First-principles data

Ba2ZrSnO6 (P4/mmm), uniaxially strained by -3% along [001] / PET-OMat-S (machine-learned potential) / atomic volume: 14.7 Å^3/atom
Pb3S2Se (P-3m1), -0.75% uniaxial strain along [0001] / GGA-PBEsol / atomic volume: 26.5 Å^3/atom
ZrMoN2 (P-6) / GGA-PBEsol / atomic volume: 11.4 Å^3/atom
IrNi3Si8 (R-3m), -2.4% isotropic strain within the (0001) plane / GGA-PBE / atomic volume: 13.7 Å^3/atom